DFT results

compound & symmetry & theory & result \\
\hline
tetragonal Li$_2$B$_4$O$_7$ & I4$_1$cd, tetragonal & at 0 K, r2SCAN & largest clamped electro-optic coefficient 1.61 pm/V; n³r^S in the optimum orientation 6.0 pm/V; maximum clamped n³r/ε (ε along the applied field) 1.01 pm/V \\
tetragonal RbBiTi$_2$O$_6$ & P4mm, tetragonal & at 0 K, PBEsol & largest clamped electro-optic coefficient 32.92 pm/V; largest n³r at constant strain 458.4 pm/V; maximum clamped n³r/ε (ε along the applied field) 13.46 pm/V \\
monoclinic TaSbO$_4$ & Cc, monoclinic & at 0 K, PBEsol & largest clamped electro-optic coefficient 69.30 pm/V; largest n³r at constant strain 1195.5 pm/V; maximum clamped n³r/ε (ε along the applied field) 10.07 pm/V \\
triclinic ordered In$_{1.5}$Al$_{0.5}$Se$_3$ & P1, triclinic & at 0 K, r2SCAN+rVV10 & largest clamped electro-optic coefficient 2.43 pm/V; largest n³r at constant strain 40.8 pm/V; maximum clamped electro-optic figure of merit n³r/ε (ε along the field) 3.20 pm/V \\
trigonal Mo$_3$O$_6$(BO$_3$)$_2$ & P31m, trigonal & at 0 K, r2SCAN & largest clamped electro-optic coefficient 9.98 pm/V; largest n³r at constant strain 82.2 pm/V; maximum clamped electro-optic figure of merit n³r/ε (ε along the field) 8.97 pm/V \\
tetragonal KAg$_2$PS$_4$ & I$\bar{4}$2m, tetragonal & at 0 K, r2SCAN & largest clamped electro-optic coefficient 4.93 pm/V; maximum clamped n³r/ε (ε along the applied field) 6.56 pm/V; n³r^S in the optimum orientation 60.5 pm/V \\
AgAlBe3S5 & No. 157 & at 0 K, r2SCAN & largest clamped electro-optic coefficient 0.81 pm/V; n³r^S in the optimum orientation 11.0 pm/V; maximum clamped n³r/ε (ε along the applied field) 1.15 pm/V \\
tetragonal AgGaSiTe$_4$ & I$\bar{4}$, tetragonal & at 0 K, r2SCAN+rVV10 & largest clamped electro-optic coefficient 7.09 pm/V; largest n³r at constant strain 213.9 pm/V; maximum clamped electro-optic figure of merit n³r/ε (ε along the field) 18.59 pm/V \\
monoclinic RbAu(IO$_3$)$_4$ & C2, monoclinic & at 0 K, r2SCAN & largest clamped electro-optic coefficient 9.05 pm/V; largest n³r at constant strain 67.7 pm/V; maximum clamped electro-optic figure of merit n³r/ε (ε along the field) 8.11 pm/V \\
tetragonal AgInGeSe$_4$ & I$\bar{4}$, tetragonal & at 0 K, r2SCAN+rVV10 & largest clamped electro-optic coefficient 6.61 pm/V; largest n³r at constant strain 125.7 pm/V; maximum clamped electro-optic figure of merit n³r/ε (ε along the field) 12.54 pm/V \\
orthorhombic InAlSeS$_2$ & Cmc2$_1$, orthorhombic & at 0 K, r2SCAN+rVV10 & largest clamped electro-optic coefficient 2.40 pm/V; largest n³r at constant strain 28.6 pm/V; maximum clamped electro-optic figure of merit n³r/ε (ε along the field) 2.35 pm/V \\
triclinic Na$_6$Nb$_3$SbO$_4$(PO$_4$)$_6$ & P1, triclinic & at 0 K, r2SCAN & largest clamped electro-optic coefficient 18.01 pm/V; n³r^S in the optimum orientation 112.0 pm/V; maximum clamped n³r/ε (ε along the applied field) 6.39 pm/V \\
trigonal PbZn(BO$_3$)Br & P3, trigonal & at 0 K, r2SCAN & largest clamped electro-optic coefficient 8.72 pm/V; n³r^S in the optimum orientation 52.3 pm/V; maximum clamped n³r/ε (ε along the applied field) 6.88 pm/V \\
trigonal RbNaAsH & P3m1, trigonal & at 0 K, r2SCAN+rVV10 & largest clamped electro-optic coefficient 4.62 pm/V; largest n³r at constant strain 43.1 pm/V; maximum clamped electro-optic figure of merit n³r/ε (ε along the field) 5.57 pm/V \\
trigonal BaNbO$_2$N & P3$_1$, trigonal & at 0 K, r2SCAN & largest clamped electro-optic coefficient 32.43 pm/V; largest n³r at constant strain 502.9 pm/V; maximum clamped electro-optic figure of merit n³r/ε (ε along the field) 13.57 pm/V \\
(H3O)PbI3 & R-3 & at 0 K, the Pockels tensor & largest clamped electro-optic coefficient 0.00 pm/V; maximum clamped electro-optic figure of merit n³r/ε (ε along the field) 0.00 pm/V; largest n³r at constant strain 0.00 pm/V \\